{"compound": "ordered ZnSe₀.₅Te₀.₅", "space_group": "R3m, #160", "system": "biaxially strained by -1.2% in the (0001) plane", "method": "PET-MAD-S 1.6 (machine-learned potential)", "energy relative to the unstrained cell [meV/atom]": 2.476, "mean in-plane stress, positive in tension [GPa]": -1.344}
{"compound": "Y₂Sc₅N₇", "space_group": "R-3m, #166", "system": "biaxially strained by +2% in the (0001) plane", "method": "PET-MAD-S 1.6 (machine-learned potential)", "energy relative to the unstrained cell [meV/atom]": 12.09, "mean in-plane stress, positive in tension [GPa]": 7.653}
{"compound": "Li₄CaN₂", "space_group": "I4₁/amd, #141", "system": "biaxially strained by -1.2% in the (001) plane", "method": "PBE+D3(BJ)", "energy relative to the unstrained cell [meV/atom]": 1.825, "mean in-plane stress, positive in tension [GPa]": -2.057}
{"compound": "TiTaC", "space_group": "Imma, #74", "system": "biaxially strained by +2.25% in the (001) plane", "method": "PBEsol", "energy relative to the unstrained cell [meV/atom]": 2.190, "mean in-plane stress, positive in tension [GPa]": 1.599}
{"compound": "Ti3Nb3Al2C4", "space_group": "P3m1", "system": "+1% uniaxial strain along [11-20]", "method": "PET-MAD-S 1.6 (machine-learned potential)", "energy relative to the unstrained cell [meV/atom]": 1.200, "uniaxial stress, positive in tension [GPa]": 2.970}
{"compound": "Cr₄AlSnC₂", "space_group": "P-6m2, #187", "system": "biaxially strained by -2.4% in the (0001) plane", "method": "PET-OMat-S (machine-learned potential)", "energy relative to the unstrained cell [meV/atom]": 11.45, "mean in-plane stress, positive in tension [GPa]": -6.631}
{"compound": "ordered Ta₀.₅Nb₀.₅MoCo₄", "space_group": "P3m1, #156", "system": "uniaxial [1-100] strain of -1%", "method": "r2SCAN", "remark": "doubtful", "energy relative to the unstrained cell [meV/atom]": 0.962, "uniaxial stress, positive in tension [GPa]": -2.352}
{"compound": "HfO₂", "space_group": "P4₂/nmc, #137", "system": "biaxially strained by -2% in the (001) plane", "method": "PET-OMAD-S (machine-learned potential)", "energy relative to the unstrained cell [meV/atom]": 16.20, "mean in-plane stress, positive in tension [GPa]": -12.44}
{"compound": "AgIn", "space_group": "C2/m", "system": "+3% biaxial strain in the (001) plane", "method": "r2SCAN", "remark": "doubtful", "energy relative to the unstrained cell [meV/atom]": 9.702}
{"compound": "Fe₃Co₃Ga₂C", "space_group": "P4mm, #99", "system": "biaxially strained by +1% in the (001) plane", "method": "PET-OMat-S (machine-learned potential)", "energy relative to the unstrained cell [meV/atom]": 1.623, "mean in-plane stress, positive in tension [GPa]": 2.280}
{"compound": "AgInW2O8", "space_group": "P2/c", "system": "-1.6% biaxial strain in the (001) plane", "method": "MACE-MPA-0 (machine-learned potential)", "energy relative to the unstrained cell [meV/atom]": 2.898, "mean in-plane stress, positive in tension [GPa]": -2.242}
{"compound": "LaY₂ScO₆", "space_group": "R3, #146", "system": "uniaxial [11-20] strain of -2%", "method": "PBE", "energy relative to the unstrained cell [meV/atom]": 3.187, "uniaxial stress, positive in tension [GPa]": -3.399}